r²SCAN gives the neutral Ge vacancy in cristobalite-type germanium oxide in P4_12_12, #92 (24-atom supercell) a computed widest band gap in the vicinity of the Fermi level of 1.630 eV and a computed ε(lowest unoccupied) − ε(highest occupied) of 1.630 eV. When undoped GeO2 (rutile, P42/mnm) is measured, the optical gap is 5.35 eV (direct-allowed transition).

HSE06 predicts that Ba2La2NiTe2O12 in R-3, #148 has a computed widest band gap in the vicinity of the Fermi level of 4.571 eV, a computed ε(lowest unoccupied) − ε(highest occupied) of 4.571 eV and a highest spin magnetic moment among all atomic sites of 1.758 μB.

optB88-vdW gives N-site C (site 5 of 7) in Al5B2N7 in R3m, #160 (14.3% C-doped) a computed widest band gap in the vicinity of the Fermi level of 1.200 eV and a computed ε(lowest unoccupied) − ε(highest occupied) of 0.000 eV.

r2SCAN+D3(BJ) gives Ga2Al3P3Sb2 in Cm, #8 a computed widest band gap in the vicinity of the Fermi level of 0.916 eV and a computed ε(lowest unoccupied) − ε(highest occupied) of 0.916 eV.

GGA-PBEsol gives Si-site Ge in ZrSi2O6 in C2/c, #15 (1/8 substitution) a computed widest band gap in the vicinity of the Fermi level of 4.945 eV and a computed ε(lowest unoccupied) − ε(highest occupied) of 4.945 eV.

HISS predicts that O-site S (next to 2 La and 3 Y) in LaY4LuO9 in Cm, #8 (1/27 substitution) has a computed widest band gap in the vicinity of the Fermi level of 5.672 eV and a computed ε(lowest unoccupied) − ε(highest occupied) of 5.672 eV.

HSE06 gives Ga-site In in Ga2Al2AsSb3 in P-4m2, #115 (1/8 substitution) a computed widest band gap in the vicinity of the Fermi level of 1.081 eV and a computed ε(lowest unoccupied) − ε(highest occupied) of 1.081 eV.

TASK predicts that P-site Si (next to 4 Se) in AlPS2Se2 in P222, #16 (1/4 substitution) has a computed widest band gap in the vicinity of the Fermi level of 2.530 eV and a computed ε(lowest unoccupied) − ε(highest occupied) of 0.000 eV.